Simulation summary

CaIn2Pd, (001) film, slab thickness of about 8 Å by GGA-PBEsol -> work function 3.87 eV
Ge2O3 [R-3] by GW (G0W0@PBEsol) -> calculated smallest direct gap 4.951 eV
monoclinic Hg3SSe3Te2Zn3 [Cm] by Stillinger-Weber (force field) -> transverse speed of sound in a polycrystal 1.857 km/s, elastic Debye temperature 207.4 K
orthorhombic Ag4Hf5V [Cmmm] by r²SCAN -> density of states within about 0.4 eV of the Fermi level 0.650 states/eV per atom, largest spin moment on one atom 2.373 μB